Computed values

crystal, case, functional, remark, Si-Cl distance in the transition state (breaking bond) [Å], magnitude of the transition state's imaginary frequency (rigid slab) [cm-1], net Bader charge on the adsorbate in the transition state [e], zero-point correction to the forward barrier [eV]
the reaction SiH2Cl2* → SiH2Cl* + Cl* on Si-terminated tetragonal WSi2(112) precovered with 4.8 CH3 per nm², 1.24 nm² cell, rev-vdW-DF2, "the barrier may be too high, as the path starts above the reactants' lowest state; the layer rearranges into a higher form than its reference, and a lower one may exist", 2.19, 107, -0.38, -0.03
"SiHCl3(ads) → SiHCl2(ads) + Cl(ads) on Si-terminated NbSi2(10-12), CH3-precovered at 7.8 nm⁻²", surface cell area 1.53 nm², rev-vdW-DF2, "the barrier may be too high, as the path starts above the reactants' lowest state; the surface itself rearranges; the layer rearranges into a higher form than its reference, and a lower one may exist; may include a further rebuilding of the surface; the barrier may be too low, as DFT didn't follow the whole path", 3.05, 36, -0.92, -0.06